| Compound | Space group | Case | Method | Remark | Result |
|---|---|---|---|---|---|
| aqueous cleavage of the Si-O bond of Si-OH at a corner of the cube Si8O12, whose other corners bear H (a cluster model of SiO2) by H3PO4 | - | 3 extra explicit H2O, [etchant] = 1 M, associative alternative to the lowest pathway found | ωB97M-V/SMD//B3LYP-D4 | this method missed its lab check | Gibbs energy barrier at 25 °C (largest rise from the reactants or any minimum reached first) 81.3 kJ/mol |
| Cu diffusion along the Σ7 (21-30)[0001] symmetric tilt grain boundary in hcp Ru | - | - | r²SCAN | this method missed its lab check | energy of the substitutional Cu above the most stable state of Cu there 0.00 eV; energy of the pair of substitutional Cu and a vacancy on Ru sites above the most stable state of Cu there 0.73 eV; energy of the Cu interstitial or interstitialcy above the most stable state of Cu there 0.87 eV |
| protolytic elimination of HCl from SiCl₃NH₂ + NH₃ to form SiCl₂(NH₂)₂ in the gas phase | - | - | ωB97X-D3(BJ) | - | reaction entropy at 298 K and 1 bar -10.8 J/(mol K); zero-point contribution to the reaction enthalpy -5.8 kJ/mol |
| anatase TiO₂ (I41/amd) doped with F on 3.12% of the O sites (1.8×10²¹ cm⁻³) | - | non-SOC calculation, ordered array of neutral impurities, host at its undoped r2SCAN lattice constants | HSE06 on r2SCAN geometries | this method missed its lab check | optical effective mass (undoped host with as many electrons in rigid bands) 1.01 m_e; unscreened plasma energy (undoped host with as many electrons in rigid bands) 1.58 eV |
| bare tetragonal SrTiO3(001), TiO2-ended | - | ordered monolayer of the phosphonic acid C12H27O3P (R-PO(OH)2 → RPO3H* + H*, R = dodecyl, H* on a surface anion), 3.3 molecules per nm², 1 per cell | rev-vdW-DF2 | this kind of calculation missed its lab check; such tilts were far too large | tilt of the tails from the surface normal 55 degrees |
| Al3 In1 P4 | P4̄3m, no. 215 | substitutional Hf impurity at the In site, ordered phase of the alloy | HSE | spin-orbit coupling matters here, and is left out; less sure for a partly filled d or f shell; the host's gap may be too narrow; this method missed its lab check | transition level above valence band (+1/0) 1.99 eV; transition level below conduction band (+1/0) 0.41 eV |
| InGaZnO₄ (amorphous) | - | O atom (bonded to 1 In, 1 Ga and 1 Zn; 2.69 Å from the defect) at an O vacancy (charge +2; the missing O was bonded to 3 In; nearest metals In at 2.1 Å, In at 2.2 Å, In at 2.4 Å, Ga at 3.2 Å and In at 3.3 Å) | LAK on r2SCAN geometries | such values missed their lab check; a learned potential made the glass | quadrupole coupling C_Q of ¹⁷O 4.19 MHz |
| HfZrO4 | P-1 | K on Zr's site, an ordered alloy, in the growth that favours it most, with chemical potentials relative to the elements of -2.19 eV for K and -9.04 eV for Zr | r2SCAN with HSE06 band edges | not checked against measurements | formation energy with Fermi level at valence band top (charge -1) 7.31 eV; formation energy with Fermi level at valence band top (charge -3) 10.38 eV; formation energy with Fermi level in mid gap 2.32 eV |
| diamond cubic Si | Fd-3m | Bi on Si's site next to a vacancy of Si, charge 0, spin 1/2, about Cs symmetry, nucleus: Si with 4 Si at 2.36 Å, 3.83 Å from the atom with the most spin, mean of 2 alike | DD-PBE0 on HSE06 geometries | the ground state is unsure; may be spin-contaminated | net spin on the atom (in its Voronoi cell) 0.033 electrons |
| amorphous In-Ga-Zn oxide (In:Ga:Zn = 4:1:1) | - | 12 O atoms (those within 4 Å of the defect) at an O vacancy (charge +2; the missing O was bonded to 2 In and 1 Ga; nearest metals In at 2.0 Å, Ga at 2.1 Å, In at 2.7 Å, Zn at 3.1 Å and Ga at 3.1 Å) | r²SCAN | not checked against measurements; a learned potential made the glass; without the cell's charged background, about 0.2 eV higher per unit of positive charge | mean initial-state O 1s binding-energy shift (relative to the same atoms without the defect) 0.17 eV |
| BHCl* → BH* + Cl* on Rh(100) | - | - | r2SCAN+rVV10//rev-vdW-DF2 | the same calculation in rev-vdW-DF2 missed its lab check | activation barrier from the adsorbed reactant 0.02 eV |
| bimolecular gas-phase exchange RuCl₄ + SiH₂Cl₂ → RuHCl₃ + SiHCl₃ | - | - | PBE0-D3(BJ)//ωB97X-D3(BJ) | not checked against measurements; a ground state's spin is unsure | reaction enthalpy at 298 K -74.0 kJ/mol |
| aqueous cleavage of the Si-N bond of SiCl(OH)2-NHSiH3 (a cluster model of nitride with leftover Cl) by HF2⁻ with NH4⁺ | - | explicit solvation by 3 extra waters, 1 molar etchant in preassociated form, associative channel | B3LYP-D4/C-PCM | this method missed its lab check; ωB97M-V's Si-N barriers are far below those from measured etch rates | Gibbs energy rise at 25 °C (between the two points that set ωB97M-V's barrier) 45.4 kJ/mol |
| ZrSiO4 | I41/amd | La on Zr's site next to interstitial H, charge -1, spin 1/2, about C1 symmetry, nucleus: La with 8 O at 2.31 to 2.57 Å, part of the defect, 3.74 Å from the atom with the most spin | r2SCAN on HSE06 geometries | hardly checked against measurements for such a metal; this charge is never the stable one; the isotropic part lacks core polarization | isotropic ¹³⁹La hyperfine coupling a -0.68 MHz; axial ¹³⁹La hyperfine coupling b (A∥ = a + 2b) 0.27 MHz |
| dissociation of Mo(NH₂)(PF₃)₅* into Mo(PF₃)₅* and NH₂* on Mo/N-terminated β-Mo₂N(001) | - | - | harmonic transition-state theory on optB88-vdW//rev-vdW-DF2 | the same calculation in rev-vdW-DF2 missed its lab check on barriers; further bonds break past the saddle | log10 of the forward rate constant in s⁻¹ (200 °C) 6.8; log10 of the forward rate constant in s⁻¹ (300 °C) 7.8; log10 of the forward rate constant in s⁻¹ (400 °C) 8.5; log10 of the backward rate constant in s⁻¹ (300 °C, per site at unit coverages) -2.2 |
| gas-phase ion-pair formation e⁻ + Mg(SiMe3)2 → Mg(SiMe3)⁺ + SiMe3⁻ + e⁻ | - | - | ωB97M-V//ωB97X-D3(BJ) | not checked against measurements | thermochemical threshold energy at 0 K 7.08 eV |
| zinc-blende GaP | F-43m | Ru on Ga's site, charge -1, spin 1, about C3v symmetry, nucleus: P with 4 Ga at 2.36 to 2.38 Å, 5.98 Å from the atom with the most spin, mean of 3 alike | PBEsol on HSE06 geometries | the ground state is unsure | net spin on the atom (in its Voronoi cell) 0.010 electrons |
| CH₃C(O)O_ads on platinum (111) | - | - | RPBE//rev-vdW-DF2 | the same calculation in rev-vdW-DF2 missed its lab check | formation energy (against CH4(g), H2O(g) and H2(g)) 3.09 eV |
| hydroxylated α-Al₂O₃(0001) with 15.3 bridging OH/nm² | - | reaction O-H* + (O)2MoCl3* → (O)3MoCl2* + HCl (later ligand exchange; following O-H* + MoCl5 → O-MoCl4* + HCl and then O-H* + O-MoCl4* → (O)2MoCl3* + HCl; the grafted Mo is bonded to two O and one OH of the surface), surface supercell of 1.37 nm² | transition-state theory on HSE06-D3(BJ)//r2SCAN+rVV10 | r2SCAN+rVV10 missed its lab check on barriers; a higher saddle may lie on the way; the products lie above the transition state | log10 of the rate constant of crossing the barrier in s⁻¹ (100 °C) 5.4; log10 of the rate constant of crossing the barrier in s⁻¹ (200 °C) 6.9; log10 of the rate constant of crossing the barrier in s⁻¹ (300 °C) 7.8; log10 of the rate constant of crossing the barrier in s⁻¹ (400 °C) 8.5 |
| rutile SnO₂ | P4₂/mnm, no. 136 | complex of a substitutional Ta impurity at the Sn site and a substitutional Ga impurity at the Sn site, lowest formation energy configuration for each q | HSE | not checked against measurements | change in formation energy at a hydrostatic volume change of -1.5% (charge 0) -129 meV; change in formation energy at a hydrostatic volume change of +1.5% (charge 0) 122 meV; change in formation energy at -2% biaxial strain in the (001) plane (charge 0) -164 meV; change in formation energy at +2% biaxial strain in the (001) plane (charge 0) 122 meV; change in formation energy at -1% strain under uniaxial stress along [100] (charge 0) -14 meV; change in formation energy at +1% strain under uniaxial stress along [100] (charge 0) 16 meV |
| aqueous [WOF₄(H₂O)]⁻/[WF₄(OH)₂]²⁻ couple | - | - | ωB97M-V/SMD//B3LYP-D4 with no outer waters and a literature proton hydration energy | this method missed its lab check; the method's mean absolute error on like measurements is 0.49 V | standard reduction potential vs SHE -1.21 V |
| amorphous GeSe2 | - | reaction Ge-Se + HCl → Ge-Cl + H-Se of one molecule with one Ge-Se bond, at the bond with the lowest transition state found | r2SCAN+rVV10 | barely checked against measurements; a learned potential made the glass; probably about 0.2 eV too low, to judge by coupled cluster on molecules | activation barrier (from the molecule's lowest state beside the bond) 0.67 eV |
| reaction CuI* + Al* → AlI* + Cu* on Al/Cu-terminated η2-CuAl(001) (axes b < c < a) | - | - | optB88-vdW//rev-vdW-DF2 | the same calculation in rev-vdW-DF2 missed its lab check | activation barrier from the separately adsorbed reactants 0.61 eV |
| protolytic elimination of CH₄ from In(CH₃)₃ + HBr to form In(CH₃)₂Br in the gas phase | - | - | ωB97X-D3(BJ) | - | In-C distance (reacting bond in the first reactant) 2.15 Å; In-C Mayer bond order (reacting bond in the first reactant) 1.03; Hirshfeld charge on the In in the first reactant 0.60 e; H-Br distance (reacting bond in the second reactant) 1.42 Å; H-Br Mayer bond order (reacting bond in the second reactant) 0.99 |
| reaction SiH2Cl2* → SiHCl2* + H* on Si-terminated MnP-type RhSi(011) (axes b < a < c) precovered with 4.4 PF3 per nm² | - | A = 1.58 nm² | r2SCAN+rVV10//rev-vdW-DF2 | the same calculation in rev-vdW-DF2 missed its lab check on clean surfaces' barriers; it binds differently on the clean surface | energy of the transition state less that on the clean surface, both relative to the gas 0.39 eV |
| amorphous InGaZnO_x (In/Ga/Zn molar ratio 2/1/3) | - | Zn atom (bonded to 4 O; 3.82 Å from the defect) at an O vacancy (charge 0; the missing O was bonded to 2 In and 1 Zn; nearest metals Zn at 1.3 Å, In at 2.1 Å, In at 2.2 Å, Ga at 2.9 Å and Ga at 3.0 Å) | HSE06 on r2SCAN geometries | such values missed their lab check; a learned potential made the glass | quadrupole coupling C_Q of ⁶⁷Zn 21.0 MHz |
| BN | F-43m | Cr on B's site, charge -1, spin 2, about Cs symmetry, nucleus: B with 4 N at 1.51 to 1.59 Å, 2.58 Å from the atom with the most spin, mean of 4 alike | DD-PBE0 on HSE06 geometries | - | isotropic ¹¹B hyperfine coupling a 3.09 MHz; axial ¹¹B hyperfine coupling b (A∥ = a + 2b) 1.25 MHz; quadrupole coupling eQVzz/h of ¹¹B -0.56 MHz; net spin on the atom (in its Voronoi cell) 0.020 electrons |
| alpha-quartz SiO₂ | - | complex of Cu at an interstitial site and a substitutional S impurity at the O site, lowest formation energy configuration for each q | HSE | not checked against measurements | relaxation volume (charge +1, Fermi level at the valence band top) 29.0 Å³; relaxation volume (charge +1, Fermi level at the conduction band bottom) 45.8 Å³; slope of the formation energy with tensile biaxial strain in the (001) plane (charge +1, Fermi level at the valence band top) -113 meV/%; slope of the formation energy with tensile strain under uniaxial stress along [100] (charge +1, Fermi level at the valence band top, minimum over orientations) -58 meV/%; slope of the formation energy with tensile strain under uniaxial stress along [100] (charge +1, Fermi level at the valence band top, maximum over orientations) -49 meV/% |
| zircon-type HfSiO₄ | - | substitutional Co impurity at the Hf site, charge -3, spin 1, about C2v symmetry, nucleus: O with 1 Si at 1.60 Å, 1 Hf at 2.00 Å and 1 Co at 2.25 Å, 2.25 Å from the atom with the most spin, mean of 2 alike | r2SCAN on HSE06 geometries | - | quadrupole coupling eQVzz/h of ¹⁷O -3.31 MHz; net spin on the atom (in its Voronoi cell) 0.014 electrons |
| C1 Hf1 | Fm3̄m, no. 225 | substitutional Ca impurity at the Hf site, Δμ_i ≤ 0 and vacancy E_f ≥ 0 as the only bounds on the rich limits, no limits from other compounds | PBEsol on r2SCAN geometries | not checked against measurements | solution energy (Hf-rich, Ca from bulk Ca) 3.74 eV; solution energy (C-rich, Ca from bulk Ca) 2.52 eV |
| gas-phase dissociative electron attachment e⁻ + CoCp(CO)(OH2) → CoCp(OH2)⁻ (rearranged) + CO | - | - | ωB97M-V//ωB97X-D3(BJ) | not checked against measurements; a ground state's spin is unsure | thermochemical threshold energy at 0 K -0.11 eV |
| bond cleavage in AlH(CH₃)₂* yielding AlH(CH₃)* and CH₃* on the Al-terminated θ-CuAl₂(001) facet with a pre-existing I adlayer of 6.8 atoms per nm² | - | A = 1.46 nm² | harmonic transition-state theory on optB88-vdW//rev-vdW-DF2 | the same calculation in rev-vdW-DF2 missed its lab check on clean surfaces' barriers; the surface itself rearranges; an adsorbed state may be short-lived | log10 of the forward rate constant in s⁻¹ (200 °C) 1.5; log10 of the forward rate constant in s⁻¹ (300 °C) 3.3; log10 of the forward rate constant in s⁻¹ (400 °C) 4.6 |